Simulation summary

formula & symmetry & method & remark & result \\
\hline
La2InSbTe6 & Cm, monoclinic & DFT (LDA) & doubtful: the gap is so narrow that the bands may be inverted & harmonic mean of the directional hole effective masses 0.321 m_0 \\
PTaO4 & Amm2, orthorhombic & TASK & doubtful & harmonic mean of the directional hole effective masses 1.681 m_0 \\
Rb2ZnI3Cl & Immm, orthorhombic & DFT (LDA) & doubtful & harmonic mean of the directional hole effective masses 1.746 m_0 \\
Na2Pt2P2SO7 & Cm, monoclinic & DFT-PBEsol & doubtful & harmonic mean of the directional hole effective masses 3.654 m_0 \\
lithium indium disulfide (LiInS2) & I4/mcm, tetragonal & optB88-vdW & - & harmonic mean of the directional hole effective masses 0.770 m_0 \\
CdZn6Te7 & R3m, rhombohedral & DFT (r2SCAN) & - & harmonic mean of the directional hole effective masses 0.341 m_0 \\
Rb3K3Hg3Te2Se & Imm2, orthorhombic & DFT-PBEsol & doubtful & harmonic mean of the directional hole effective masses 0.604 m_0 \\
PbTaNbO6 & Cm, monoclinic & rVV10 & - & harmonic mean of the directional hole effective masses 0.728 m_0 \\
RbAg3Se2 & P-3m1, trigonal & DFT-PBEsol & - & harmonic mean of the directional hole effective masses 0.499 m_0; shear modulus (VRH average) 8.24 GPa; E_VRH 20.53 GPa; stiffness matrix element C11 37.20 GPa; stiffness matrix element C12 13.64 GPa \\
W3Te4S2 & P1 & hybrid DFT (HSE06) & - & harmonic mean of the directional hole effective masses 1.006 m_0 \\
Fr4Br3I & Cmmm, orthorhombic & r2SCAN+SOC & doubtful & harmonic mean of the directional hole effective masses 1.516 m_0 \\
SnSi5C6 & C222, orthorhombic & DFT-PBEsol & - & harmonic mean of the directional hole effective masses 0.505 m_0; shear modulus (VRH average) 161.1 GPa; E_VRH 382.8 GPa; isotropic Poisson ratio (VRH) 0.188; Vickers hardness (empirical model) 24.33 GPa \\
CaY2SnO6 & R3 & optB86b-vdW & doubtful & harmonic mean of the directional hole effective masses 2.384 m_0 \\
Sr2MgPbS4 & P2/m, monoclinic & DFT-PBEsol & - & harmonic mean of the directional hole effective masses 0.565 m_0; shear modulus (VRH average) 32.74 GPa; E_VRH 82.90 GPa; isotropic Poisson ratio (VRH) 0.266; longitudinal sound velocity v_l (polycrystalline) 4.734 km s⁻¹ \\
CsVOCl4 & C2, monoclinic & DFT-PBEsol & doubtful & harmonic mean of the directional hole effective masses 3.332 m_0 \\
TiAs2O6H2 & P-3, trigonal & SCAN+rVV10 & - & harmonic mean of the directional hole effective masses 1.039 m_0 \\